DFT results

compound; space group; case; method; mean Au 4f7/2 core-level binding energy from core-hole calculations [eV]; range of Au 4f7/2 core-level binding energies across sites [eV]
ScAu4; I4/m; element: Au; r²SCAN, with a core hole; 84.36; 0.00
Au3Cd; I4/mmm; element: Au; r²SCAN, with a core hole; 84.26; 0.05
HoAu4; I4/m; -; r²SCAN, with a core hole; 84.36; 0.00
CsAu3; I41/amd; element: Au; r²SCAN, with a core hole; 84.23; 0.03